Computed values

Task: estimate the HSE06 hybrid DFT result for Ag7Ga3 (space group C2/m).
Answer: computed band gap Eg 0.00 eV

Task: estimate the DFT (PBEsol) result for Sc2FeGe4Sn2 (space group I4/mmm).
Answer: frequency of the lowest Γ-point optical mode (negative values denote imaginary frequencies) 30.70 cm-1